Simulation summary

Au₂NiAl in P4/mmm, no. 123; r2SCAN; 5d orbital population per Au atom (occupied states): 9.6; normalized first moment of the occupied Au 5d projected density of states about E_F: -5.60 eV; 3d orbital population per Ni atom (occupied states): 8.9; normalized first moment of the occupied Ni 3d projected density of states about E_F: -1.52 eV; 3p orbital population per Al atom (occupied states): 2.4; normalized first moment of the occupied Al 3p projected density of states about E_F: -4.90 eV
RbNaNi₂Cl₈ in R-3, no. 148; r2SCAN+U+rVV10; electron effective mass m*: 13.00 m₀
CaLa2Al in P4/mmm; r2SCAN; 5d orbital population per La atom (occupied states): 2.4; normalized first moment of the occupied La 5d projected density of states about E_F: -1.18 eV; 4f orbital population per La atom (occupied states): 0.1; normalized first moment of the occupied La 4f projected density of states about E_F: -0.82 eV; 3p orbital population per Al atom (occupied states): 1.9; normalized first moment of the occupied Al 3p projected density of states about E_F: -1.46 eV
Ti₄ZnC₂Sb in P-6m2, no. 187; r2SCAN; Bader partial charge averaged over Ti sites: 1.50 e; Bader partial charge averaged over Zn sites: -0.90 e; Bader partial charge averaged over C sites: -2.10 e; Bader partial charge averaged over Sb sites: -0.89 e